Computed values

MgO (Fm-3m), N on O's site, charge 0, spin 1/2, about D3d symmetry
functional: DD-PBE0 on HSE06 geometries
net unpaired spin on all magnesium atoms combined: 0.07 electrons
net unpaired spin on all nitrogen atoms combined: 0.80 electrons
net unpaired spin on all oxygen atoms combined: 0.13 electrons